* WNi<sub>2</sub>, thin (110)-oriented layer, about 11 Å thick ({111} on the underlying cubic axes): DFT-r2SCAN WF 5.10 eV
* Ir<sub>12</sub>CoNi<sub>2</sub> (space group I4/m): vdW-DF-cx magnetic moment 0.14 μB/atom
* ZnCrNiO<sub>4</sub> (space group Imma), S-for-O substitution (next to 1 Cr, 2 Ni and 1 Zn), 1 in 16: r²SCAN+rVV10 average DOS within approximately ±0.4 eV of the Fermi level 0.303 states/eV per atom, spin polarisation near the Fermi level 99.69 %, total spin moment per cell 16 Bohr magnetons, maximum atom-resolved spin moment 2.478 Bohr magnetons
* Ca2TiPd3Sb4 (space group P-4m2), neutral Sb-on-Pd antisite (4-fold site), 30-atom cell: DFT-r2SCAN avg. 1NN radial relaxation around the defect (+ outward, − inward) 0.355 Å, greatest distance moved by any host atom 0.364 Å
* BaMg<sub>2</sub>AuAg (space group I4mm), (100) slab, 4.5 Å film: HSEsol (remark: doubtful) average DOS within approximately ±0.2 eV of the Fermi level 0.427 states/eV per atom
* CuAlGe (space group F-43m), (110) slab, 10.1 Å film: DFT-PBEsol average DOS within approximately ±0.2 eV of the Fermi level 0.370 states/eV per atom
* Si<sub>4</sub>C<sub>3</sub>Ge (space group Pm): DFT-r2SCAN lattice parameter a 6.633 Å, length of lattice vector b 3.223 Å, unit cell dimension c 9.821 Å, D<sub>calc</sub> 3.695 g/cm³, average nearest-neighbor distance 1.955 Å, lattice parameter β (conventional cell) 108.9 °
* InGaSn2 (space group P4/mmm), Tl substituting for In, 1 in 8: EV93 (remark: doubtful: the cells may differ in a second way, such as a distortion that only some of them made, so their differences needn't come from the stated change) average DOS within approximately ±0.4 eV of the Fermi level 0.469 states/eV per atom
* Pt<sub>4</sub>NiGa (space group Cmmm), (100) slab, 7.8 Å film: BLYP (remark: doubtful) WF 4.73 eV
* AuCu I, Pt-for-Cu substitution, 1 in 16: DFT-r2SCAN (remark: doubtful: the k-mesh, or the interpolation on it, may be too coarse) lattice parameter a 2.846 Å, unit cell dimension c 3.625 Å
* PbSnSe<sub>2</sub> (space group R-3m), (11-20) slab, 6.4 Å film: HISS (remark: doubtful: it includes the strain energy of another functional's geometry) surface formation energy 0.51 J m-2
* MgGa<sub>2</sub>Te<sub>4</sub> (space group I-42m), (101) slab, 5.4 Å film: HISS ionisation energy 6.26 eV
* Co<sub>4</sub>Pd<sub>3</sub>Ni<sub>3</sub> (space group Cm), Cu-for-Ni substitution (next to 5 Co, 4 Ni and 3 Pd), 1 in 9: DFT-PBEsol average DOS within approximately ±0.4 eV of the Fermi level 1.133 states/eV per atom, spin polarisation near the Fermi level -69.42 %, total spin moment per cell 29.86 Bohr magnetons, maximum atom-resolved spin moment 1.898 Bohr magnetons
* platinum(II) sulfide (space group P4<sub>2</sub>/m), Sb-for-Pt substitution (site 2 of 3), 1 in 16: optB88-vdW calculated energy gap between occupied and unoccupied states 0.000 eV
* Pt<sub>2</sub>AuZn<sub>7</sub> (space group P3m1): DFT-HSE06 average DOS within approximately ±0.2 eV of the Fermi level 0.250 states/eV per atom
* CrAl<sub>12</sub> (space group Im-3): MACE-MPA-0 (machine-learned potential) (remark: without LO-TO splitting) highest optical phonon frequency at Γ 288 cm⁻¹
* Y<sub>6</sub>AlSb<sub>2</sub> (space group P-62m), neutral C interstitial, 27-atom cell, from the pure elements: r²SCAN+SOC (remark: doubtful: it includes the strain energy of another functional's geometry) E<sub>f</sub> -0.88 eV
* Hf<sub>2</sub>CrB<sub>6</sub> (space group P6/mmm), (10-10) slab, 18.4 Å film: DFT-PBEsol average nearest-neighbor distance 1.958 Å, film thickness t from the outermost nuclear positions 16.98 Å, shortest interatomic contact 1.639 Å
* Mg<sub>2</sub>ZnS<sub>2</sub>Se (space group Cmc2<sub>1</sub>), (100) slab, 6.0 Å film: r²SCAN+D4 surface formation energy 0.74 J m-2
* VSiSb (space group P4/nmm): DFT-r2SCAN average DOS within approximately ±0.4 eV of the Fermi level 0.248 states/eV per atom
* cadmium chloride (space group R-3m), 2D sheet, 1 layer: r²SCAN+D3(BJ) cleavage energy E<sub>cl</sub> 0.19 J m-2
* Zn<sub>3</sub>STe<sub>2</sub> (space group Imm2), (010) slab, 12.4 Å film: DFT-r2SCAN electron affinity 3.53 eV
* Zr<sub>3</sub>Ir<sub>2</sub>NiZn<sub>2</sub>Ga (space group Cm), Hf-for-Zr substitution (site 1 of 2), 1 in 9: DFT-HSE06 ΔE<sub>sub</sub> 0.04 eV
* Zn<sub>5</sub>SSe<sub>2</sub>Te<sub>2</sub> (space group Cm): DFT-PBEsol Debye temperature from elastic constants 261.3 K
* In2AlGa3P4As2 (space group C2): DFT-HSE06 E<sub>f</sub> -0.46 eV per atom
* MnCoS<sub>2</sub> (space group P-4m2), 2D sheet, 1 layer: DFT (LDA) (remark: doubtful: it includes the strain energy of another functional's geometry) E<sub>f</sub> -0.66 eV per atom
* CaGeTe<sub>2</sub> (space group R-3m), Sb-for-Te substitution, 1 in 14: DFT-HSE06 calculated largest gap near E<sub>F</sub> 1.915 eV, calculated energy gap between occupied and unoccupied states 0.000 eV
* Rb<sub>2</sub>KVOF<sub>5</sub> (space group I4mm): PBEsol+SOC maximum atom-resolved spin moment 0.990 Bohr magnetons, magnitude of the largest atomic orbital magnetic moment 0.026 Bohr magnetons
* HfTi<sub>2</sub>SnS<sub>8</sub> (space group P3m1): r²SCAN+D3(BJ) lattice parameter a 3.536 Å, unit cell dimension c 23.48 Å
* Y<sub>4</sub>ON (space group F222): DFT-r2SCAN mean atomic volume 20.5 Å³/atom
* MgCd<sub>2</sub>Se<sub>2</sub>Te (space group P3m1), neutral interstitial Te, 24-atom cell: PBEsol+D3(BJ) calculated largest gap near E<sub>F</sub> 0.948 eV, calculated energy gap between occupied and unoccupied states 0.948 eV
* Ti5Ru6Al (space group Immm): MS-PBEl average DOS within approximately ±0.4 eV of the Fermi level 0.305 states/eV per atom